First-principles data

compound; space group; case; theory; result
Li4AgCl5; I4/mmm; carriers: both; HSE06 with spin-orbit coupling where it matters; electron band mass 0.55 m_e
NbMo5; P-3m1; wavelength: 633, thickness: 10; r²SCAN, from the optical spectrum; intraband plasma frequency 7.99 eV
CsKAu intermetallic; Pnma, #62; -; DFT (r2SCAN); calculated bandgap 0.00 eV
zinc cobalt oxide (ZnCoO2); R-3m, #166; -; a learned potential, Reuss's bound at 300 K, on a structure that the potential relaxed and DFT didn't; Reuss-averaged bulk modulus B_R at 300 K (ML potential) 186.9 GPa